Calculated properties

plumboselite (Pb3SeO5) in Cmc21, In substituting for Se, 1 in 4 / HSE06 (remark: doubtful: it includes the strain energy of another functional's geometry) / ΔE_sub 1.0 eV
rhombohedral TiTaC in R3m / r2SCAN / lattice parameter a 6.109 Å / unit-cell edge length c 15.00 Å
tetragonal TiTaMoAl in P4mm, hafnium substitutional on tantalum (Hf(Ta)), on 1 of 8 sublattice sites / HISS / density of states within about 0.4 eV of the Fermi energy 0.371 states/eV per atom
tetragonal Sr₂TiPtO₆ in I4/m, (1 0 0) surface, film 11.0 angstroms in thickness / SevenNet-0+D3(BJ) (machine-learned potential) / surface energy σ 1.3 J/m^2
monoclinic Cs₄Sb₂O₅ in Cm, neutral antimony vacancy (V(Sb)) (site 2 of 2), 44 atoms per supercell / AM05 (remark: doubtful: the moment doesn't fit the electron count, so bands are partly filled on this k-mesh) / theoretical maximum bandgap in the neighbourhood of the Fermi energy 2.450 eV / theoretical energy of the lowest unoccupied state relative to the highest occupied state 0.017 eV
hexagonal La₅Sn₃Br in P6₃/mcm, neutral tin-on-bromine antisite defect (Sn(Br)), 36 atoms per supercell / HSEsol / density of states within about 0.4 eV of the Fermi energy 0.641 states/eV per atom
rhombohedral Li₄BaBi₂ in R3̄m / HSE06 / mean atomic volume 26 Å^3/atom
trigonal MnFeGe in P31m, aluminum substitutional on germanium (Al(Ge)) (next to 6 Fe and 3 Mn), on 1 of 9 sublattice sites / PBEsol / density of states within about 0.4 eV of the Fermi energy 0.859 states/eV per atom / degree of spin polarisation around E_F -9.14 % / M_tot per cell 40.81 μB / largest single-site spin moment (m_max) 2.924 μB
monoclinic Hf₂TaSe₄Te₂ in C2/m, ultrathin sheet, 2-layer-thick film / rVV10 / WF 4.9 eV
tetragonal MgGa₂Te₄ in I4̄2m, (1 0 1) surface, film 21.4 angstroms in thickness / HSE06 / theoretical min. direct gap 1.629 eV
orthorhombic PbN₃Br in Pnma, (0 1 0) surface, film 4.2 angstroms in thickness / WC (remark: doubtful: it includes the strain energy of another functional's geometry) / surface energy σ 0.1 J/m^2
Pt3SeS5, sheet / r2SCAN (remark: doubtful) / ionization potential (IP) 6.3 eV
orthorhombic Ca₅SbP₂ in Fmmm, selenium substitutional on phosphorus (Se(P)), on 1 of 8 sublattice sites / HSE06 / ΔE_sub -1.0 eV
HPbSeBr in C2/m, neutral Pb vacancy, 24-atom cell / HSE06 / theoretical maximum bandgap in the neighbourhood of the Fermi energy 2.623 eV / theoretical energy of the lowest unoccupied state relative to the highest occupied state 2.623 eV
rhombohedral SrPtO₃ in R3̄ / PBEsol (remark: without LO-TO splitting) / maximum zone-center phonon frequency (no LO-TO splitting) 658 1/cm
trigonal ZnCdTe₂ in P3m1, indium substitutional on cadmium (In(Cd)) (site 2 of 3), x_In = 11.1% / r2SCAN / M_tot per cell 0.914 μB / largest single-site spin moment (m_max) 0.190 μB
Ti2Ir3Rh3 in P-6m2, Ta substituting for Ti (site 2 of 2), 1 in 6 / PBEsol / ΔE_sub 0.1 eV
SrAl, film, in (112̄0) orientation,, thickness ≈ 9 Å, In substituted for the outermost Al / PBEsol / density of states within about 0.2 eV of the Fermi energy 1.088 states/eV per atom
CuAl2-type Fe₂B, carbon substitutional on boron (C(B)), on 1 of 8 sublattice sites / HSE06 (remark: doubtful: it includes the strain energy of another functional's geometry) / ΔE_sub 1.8 eV
Rb2LaOsO6 in Fm-3m / optB88-vdW / density of states within about 0.2 eV of the Fermi energy 0.431 states/eV per atom
monoclinic Mg₄NbSbAs₆ in Cm / r2SCAN / formation energy from the elements -0.4 eV atom⁻¹
Ti5Ru4Pd in P4/mmm, neutral Ti vacancy (site 2 of 3), 40-atom cell, from the pure elements / r2SCAN / E_f 3.4 eV
tetragonal VW in P4/nmm, (1 1 0) surface, film 8.7 angstroms in thickness / r2SCAN+SOC / density of states within about 0.2 eV of the Fermi energy 0.915 states/eV per atom
monoclinic Rb₂Cu₂HfTe₄ in C2/m / PBEsol / mean atomic volume 29 Å^3/atom
B2 ruthenium aluminide in No. 221, Bi-for-Al substitution, substituted fraction x = 1/16 / WC / density of states within about 0.4 eV of the Fermi energy 0.727 states/eV per atom
Pd4Ga3Ge in R3 / MACE-MPA-0 (machine-learned potential) / mean atomic volume 15 Å^3/atom
orthorhombic LiLa₂O₃H in Immm, (0 1 0) surface, film 7.5 angstroms in thickness / BLYP / CBM depth below vacuum 1.3 eV
monoclinic Pb₃CdSn₂Te₆ in Pm, neutral tin vacancy (V(Sn)) (site 2 of 2), relative to the pure elements, supercell of 24 atoms / PET-MAD-S 1.6 (machine-learned potential) / E_f 0.9 eV
orthorhombic Ba₃In₂Ge₂ in Immm, (0 1 0) surface, film 10.1 angstroms in thickness / r2SCAN / average nearest-neighbour interatomic distance 3.009 Å / film thickness measured between the outermost atomic centers 8.292 Å / minimum interatomic distance 2.690 Å
Ruddlesden-Popper Ba₂ZrO₄, gadolinium substitutional on barium (Gd(Ba)), on 1 of 10 sublattice sites / r2SCAN (remark: doubtful) / M_tot per cell 6.889 μB / largest single-site spin moment (m_max) 6.903 μB
tetragonal Ti₂MnIn in P4/mmm, (1 1 0) surface, film 8.5 angstroms in thickness / HSE06 / WF 4.5 eV
hexagonal Ru₅Rh in P6̄m2, (112̄0) surface, film 4.0 angstroms in thickness / SOGGA / density of states within about 0.2 eV of the Fermi energy 1.627 states/eV per atom